First-principles data

crystal	symmetry	method	result
Ti2V4Si3C3	#15	r²SCAN	formation energy -0.7 eV/atom
Ag3CuF6	#148	HSE06	theoretical least direct gap 1.69 eV